Simulation summary

tetragonal CuPt12Rh3 [P4/mmm], Fe_Pt (site 3 of 5), dopant: Fe, 4.17%
functional: PBEsol+DMFT
largest long-lived d-shell local moment in the paramagnetic state: 2.600 μB
maximum instantaneous local moment of a d shell: 2.773 μB

Ta4Ru [I4/m], (100) surface, 3.6 Å film
functional: PBEsol+DMFT
largest long-lived d-shell local moment in the paramagnetic state: 0.178 μB
maximum instantaneous local moment of a d shell: 1.554 μB
quasiparticle mass enhancement factor m*/mb: 1.081

tetragonal Ga2HfNb2 [P4/mbm], (100)-oriented surface, 7.0 Å thick film
functional: PBEsol+DMFT
largest long-lived d-shell local moment in the paramagnetic state: 0.299 μB
maximum instantaneous local moment of a d shell: 1.837 μB
quasiparticle mass enhancement factor m*/mb: 1.118

1T-vanadium ditelluride [P-3m1], Sb_V, 1-in-9 replacement
functional: PBEsol+DMFT
largest long-lived d-shell local moment in the paramagnetic state: 1.447 μB
maximum instantaneous local moment of a d shell: 2.284 μB

GdNi2O4 [I41/a]
functional: PBEsol+DMFT
largest long-lived d-shell local moment in the paramagnetic state: 0.566 μB
maximum instantaneous local moment of a d shell: 1.252 μB

tetragonal Co2Ga2Sr [P4/nmm], (100)-oriented surface, 8.3 Å thick film
functional: PBEsol+DMFT
largest long-lived d-shell local moment in the paramagnetic state: 0.675 μB
maximum instantaneous local moment of a d shell: 1.528 μB
quasiparticle mass enhancement factor m*/mb: 1.867

orthorhombic Mg3MnN3 [Cmcm], V_Mg (q = 0) (5-fold site), 28 atoms per supercell
functional: PBEsol+DMFT
largest long-lived d-shell local moment in the paramagnetic state: 2.477 μB
maximum instantaneous local moment of a d shell: 2.861 μB

Mn3Ga2Al [Cmmm], (100) surface, 7.6 Å film
functional: PBEsol+DMFT
largest long-lived d-shell local moment in the paramagnetic state: 3.458 μB
maximum instantaneous local moment of a d shell: 3.611 μB

hexagonal Hf6NiSe2 [P-62m], (10-10)-oriented surface, 12.7 Å thick film
functional: PBEsol+DMFT
largest long-lived d-shell local moment in the paramagnetic state: 0.048 μB
maximum instantaneous local moment of a d shell: 1.079 μB
quasiparticle mass enhancement factor m*/mb: 1.018

Ti3CoZn2 [P4/mmm]
functional: PBEsol+DMFT
largest long-lived d-shell local moment in the paramagnetic state: 0.427 μB
maximum instantaneous local moment of a d shell: 1.748 μB
quasiparticle mass enhancement factor m*/mb: 1.440

rhombohedral STeTi [R-3m], atomically thin sheet, 2 monolayers
functional: PBEsol+DMFT
largest long-lived d-shell local moment in the paramagnetic state: 0.121 μB
maximum instantaneous local moment of a d shell: 1.502 μB
quasiparticle mass enhancement factor m*/mb: 1.150

ZrNi3Si2 [P6/mmm]
functional: PBEsol+DMFT
largest long-lived d-shell local moment in the paramagnetic state: 0.128 μB
maximum instantaneous local moment of a d shell: 1.000 μB

VPt3S8 [P-3m1], Rh substituting for Pt (site 1 of 2), 1 in 9
functional: PBEsol+DMFT
largest long-lived d-shell local moment in the paramagnetic state: 1.130 μB
maximum instantaneous local moment of a d shell: 2.007 μB

B2 MnPd, Bi_Mn, 1-in-16 replacement
functional: PBEsol+DMFT
largest long-lived d-shell local moment in the paramagnetic state: 3.941 μB
maximum instantaneous local moment of a d shell: 4.022 μB

monoclinic Ge4Mo3Si4Ta [Pm]
functional: PBEsol+DMFT
largest long-lived d-shell local moment in the paramagnetic state: 0.070 μB
maximum instantaneous local moment of a d shell: 1.724 μB

Ti2Co7 [Fmmm], (001) surface, 11.6 Å film
functional: PBEsol+DMFT
largest long-lived d-shell local moment in the paramagnetic state: 0.777 μB
maximum instantaneous local moment of a d shell: 1.636 μB
quasiparticle mass enhancement factor m*/mb: 1.927

cubic ordered Hf0.5Zr0.5Fe2 [F-43m]
functional: PBEsol+DMFT
largest long-lived d-shell local moment in the paramagnetic state: 0.959 μB
maximum instantaneous local moment of a d shell: 2.040 μB

tetragonal Fe8Pt [I4/mmm], Pt_Fe (q = 0) (next to 12 Fe and 2 Pt), 27 atoms per supercell
functional: PBEsol+DMFT
largest long-lived d-shell local moment in the paramagnetic state: 2.280 μB
maximum instantaneous local moment of a d shell: 2.598 μB

Mo2PtAl9 [R3], Ga substituting for Al (site 3 of 5), 1 in 36
functional: PBEsol+DMFT
largest long-lived d-shell local moment in the paramagnetic state: 0.215 μB
maximum instantaneous local moment of a d shell: 1.773 μB

tetragonal FeGa2Ir4Zn [P4/mmm], V_Zn (q = 0), 32 atoms per supercell
functional: PBEsol+DMFT
largest long-lived d-shell local moment in the paramagnetic state: 2.874 μB
maximum instantaneous local moment of a d shell: 3.029 μB

monoclinic LaLuNb2O8 [P2], Cl_O (site 1 of 4), 1-in-16 replacement
functional: PBEsol+DMFT
largest long-lived d-shell local moment in the paramagnetic state: 0.877 μB
maximum instantaneous local moment of a d shell: 1.534 μB

tetragonal Fe4P2Sc [P42/mnm], (001)-oriented surface, 3.5 Å thick film
functional: PBEsol+DMFT
largest long-lived d-shell local moment in the paramagnetic state: 1.809 μB
maximum instantaneous local moment of a d shell: 2.357 μB
quasiparticle mass enhancement factor m*/mb: 3.788

rhombohedral F6NiPb [R-3]
functional: PBEsol+DMFT
largest long-lived d-shell local moment in the paramagnetic state: 1.907 μB
maximum instantaneous local moment of a d shell: 1.933 μB

orthorhombic CoFeNi6 [Cmcm]
functional: PBEsol+DMFT
largest long-lived d-shell local moment in the paramagnetic state: 2.584 μB
maximum instantaneous local moment of a d shell: 2.791 μB